tetragonal ordered In₀.₆Ga₀.₄N (I-4m2), O substitutional on N (next to 4 Ga), 1 in 25 by HSE06 hybrid DFT -> calculated maximum bandgap in the neighbourhood of the Fermi energy 0.904 eV, calculated E_LUMO − E_HOMO 0.000 eV
Ca₃Mg₂In₂, (001) film, about 10 Å thick (on the ordered crystal's own axes) by HSE06 hybrid DFT -> calculated bandgap energy 0.00 eV
tetragonal SrLaAs₂O₈ (I-4), Sn substitutional on As (site 1 of 2), 1 in 4 by GGA-PBEsol -> ΔE_sub 2.31 eV
rhombohedral VMoMnFeAl(11-20) surface (R3m), 8.1 Å film by OFR2 -> WF 4.75 eV